We ran PET-OMat-S (machine-learned potential) on In2CN (R-3m) and found that its elastic stiffness c44 is 68.78 GPa, its Poisson's ratio from the Hill-averaged bulk and shear moduli is 0.271, its longitudinal acoustic velocity (polycrystalline average) is 5.474 km/s, its v_t (polycrystal) is 3.069 km/s and its Debye temperature Θ_D from the average sound velocity is 426.3 K. We ran LDA on Co3Ge2 (P-6m2) (-1.5% uniaxial deformation along [0001]) and found that its average DOS within approximately ±0.2 eV of the Fermi level is 1.007 states/eV per atom, its spin polarization near the Fermi level is -31.01 % and its largest single-site spin moment (m_max) is 0.656 μB. We ran PBE on TiMg2GeO6 (R3) and found that its conduction-band effective mass is 1.36 mₑ. When TaTiSiGe (Pmmm) (-3% equibiaxial strain in (001)) is calculated with PBEsol, the strain-induced change in total energy is 17.92 meV atom⁻¹ and the ⟨σ_∥⟩ (tension positive) is -5.943 GPa. We ran r²SCAN on ferroelectric orthorhombic ZrO2 (-1.2% uniaxial deformation along [100]) and found that its strain-induced change in total energy is 1.658 meV atom⁻¹ and its axial stress under uniaxial loading (tensile positive) is -3.739 GPa. We ran PBE on ZrBaSi2O7 (Imma) and found that its conduction-band effective mass is 0.87 mₑ. When cubic CaTiO3 (Pm-3m) is calculated with PBE (remark: doubtful), the directionally averaged hole effective mass (harmonic mean) is 1.184 mₑ. When TlBPAs (R3m) is calculated with LDA, the atomic volume is 19.6 A^3/atom. When ordered In0.5Al1.5O3 (Cm) (+0.5% equibiaxial strain in (001)) is calculated with PBE, the calculated minimum direct energy gap is 3.253 eV. When NiCs4O3 (P-1) is calculated with PBE+U, the lattice parameter along the a axis is 7.129 angstrom, the lattice constant b is 7.159 angstrom and the lattice constant c is 9.914 angstrom. We ran PBE on ZnAgLa (P-6m2) (-1% uniaxial deformation along [11-20]) and found that its atomic volume is 23.9 A^3/atom. We ran PET-OMat-S (machine-learned potential) on V2ZnCdO7 (C2) (+2.25% equibiaxial strain in (001)) and found that its atomic volume is 14.0 A^3/atom.